Simulation summary

ωB97M-V/SMD//B3LYP-D4 with no outer waters predicts that the aqueous equilibrium [Cd(C6H4O2)(H2O)3] + C6H4O2²⁻ ⇌ [Cd(C6H4O2)2(H2O)2]²⁻ + H2O (ligand, in any protonation state: catecholate) (remark: this method missed its lab check; the method's mean absolute error on like measurements is 9.3 log units) has a common logarithm of the equilibrium binding constant at 25 °C of 13.4 and a standard reaction Gibbs energy at 25 °C of -76.3 kJ mol⁻¹.